DFT results

Calculations on Mo solute at the (10-13)[1-210] symmetrical tilt grain boundary in hcp Ru (substitutional at the most compressed Ru site, one solute per 0.67 nm²) with r2SCAN (remark: this method missed its lab check) yield an E_seg relative to a substitutional site in bulk Ru (negative if bound) of 0.09 eV.